Compound, Case, Method, Remark, Thermochemical onset at 0 K [eV]
fragmentation of gaseous CF3OCH3 into CF3O and CH3⁻ upon electron capture, parent molecule: methyl trifluoromethyl ether, CCSD(T)//ωB97X-D3(BJ), not checked against measurements, 4.07
the gas-phase dissociative ionization e⁻ + AgI → Ag⁺ + I + 2 e⁻, -, ωB97M-V//ωB97X-D3(BJ), "not checked against measurements; includes a large, rough spin-orbit shift", 9.72
H-loss channel forming CHFCl⁻ in DEA to gaseous CH2FCl, -, r²SCAN-D4//ωB97X-D3(BJ), not checked against measurements, 3.01
gas-phase dipolar dissociation e⁻ + Ru(C4H6)(CO)3 → Ru(C4H6)(CO)2⁻ + CO⁺ + e⁻, ligand: butadiene, PBE0-D3(BJ)//ωB97X-D3(BJ), not checked against measurements, 14.49